First-principles data

Q: What does r2SCAN+rVV10 give for the reaction Fe(CO)5 → Fe(CO)4* + CO (neutral ligand's displacement) on hydroxylated α-Al₂O₃(0001) surface (15.3 bridging OH nm⁻²) (surface cell area 1.37 nm²)?
A: The Fe-O distance at the transition state (a bond that the reaction forms) is 2.86 Å, the Fe-C distance at the transition state (a bond that the reaction breaks) is 2.83 Å and the lower bound on the transition state's imaginary frequency is 126 cm-1.